Computed values

B1WC run on tetragonal Cu2GeMgTe4 (I-42m), +4.5% biaxial strain in the (001) plane finished: calculated bandgap = 0.7 eV
HSE06 run on orthorhombic C3Sr2 (Pnnm) finished: calculated bandgap = 2.1 eV
WC run on Cs3KI4 (Cmmm) finished: calculated bandgap = 3.9 eV
HSE06 run on orthorhombic Al3AsInP3 (Amm2) finished: calculated bandgap = 1.6 eV
HSE06 run on rhombohedral As6BaCa3Sr2 (R32) finished: calculated bandgap = 0.5 eV
OFR2 run on NbFe2In (Fm-3m) (remark: doubtful: the gap is so narrow that the bands may be crossed or inverted) finished: calculated bandgap = 0.1 eV
DD-RSH-CAM run on orthorhombic O2Sn (Ibam), at 6 GPa finished: calculated bandgap = 3.6 eV; vs measured: O2Sn (rutile, P42/mnm) at ambient pressure: band gap = 3.7 eV (0 K)
HISS run on BaSrMg4 (Imm2), on the lattice of BaSrAl4 finished: calculated bandgap = 0.0 eV
MS1 run on In3Ga3Sb2As4 (Cm) finished: calculated bandgap = 0.0 eV
HSE06 run on triclinic AsGa6P3Sb2 (P1) finished: calculated bandgap = 1.3 eV
HSE06 run on tetragonal OTl (I4/mmm), on the lattice of InO finished: calculated bandgap = 0.2 eV
HSE06 run on trigonal CsInMo2O8 (P-3m1) finished: calculated bandgap = 5.9 eV
HSE06 run on YInAl2N4 (I-4) finished: calculated bandgap = 3.0 eV
LDA run on epsilon-H2Zr finished: calculated bandgap = 0.0 eV
r²SCAN+SOC run on rhombohedral Bi2CaZr (R-3m), -1.2% uniaxial strain along [1-100] finished: calculated bandgap = 0.0 eV
HSE06 run on tetragonal Nb4Ta3 (I4/mmm), +1.5% biaxial strain in the (110) plane, other dimensions held finished: calculated bandgap = 0.0 eV
evGW@r²SCAN run on tetragonal Al2GaIn3Sb6 (P-4m2) finished: calculated bandgap = 1.1 eV
PBEsol run on InAlO3 (R3m), -1.2% biaxial strain in the (11-20) plane finished: calculated bandgap = 2.3 eV
sX-LDA run on WMo2Cr (F-43m), -2.25% biaxial strain in the (001) plane, other dimensions held finished: calculated bandgap = 0.0 eV
Hartree-Fock run on GaAlAsSb (P3m1), -3.6% biaxial strain in the (0001) plane, other dimensions held finished: calculated bandgap = 5.8 eV
HSE06 run on ZrSn3O8 (Pmmm) finished: calculated bandgap = 3.3 eV
LDA run on tetragonal Ga2GeZr (P4/mmm) finished: calculated bandgap = 0.0 eV
r²SCAN run on monoclinic MgPbS3Se3Sn4 (P2/m) finished: calculated bandgap = 0.0 eV
r²SCANh+SOC run on MgGa2HfO6 (R3), +1.2% uniaxial strain along [11-20] finished: calculated bandgap = 5.2 eV
r²SCAN run on MgLuScIn (F-43m), on the lattice of MgLaScIn finished: calculated bandgap = 0.0 eV
DD-r²SCANH run on zinc blende MgSe, -0.8% biaxial strain in the (001) plane finished: calculated bandgap = 4.5 eV; vs measured: unstrained MgSe (zinc blende, F-43m): band gap = 4.05 eV (300 K)
r²SCAN+rVV10 run on Mn3Zn2Al (Cmmm) finished: calculated bandgap = 0.0 eV
HSE06 run on hexagonal LaPRh (P-6m2) finished: calculated bandgap = 0.0 eV; vs measured: LaPRh (phase not stated): band gap = 0 eV (a metal, no gap)
r²SCAN+D3(BJ) run on monoclinic CHf2NTi2 (Pm) finished: calculated bandgap = 0.0 eV
HSE06 run on rhombohedral Be5CdHgS7 (R3m) finished: calculated bandgap = 2.3 eV
HISS run on cubic Hf3Sn (Pm-3m), on the lattice of Ti3Sn finished: calculated bandgap = 0.0 eV
GW (G0W0@r²SCAN) run on KRbLi2Te2 (P4mm) finished: calculated bandgap = 4.0 eV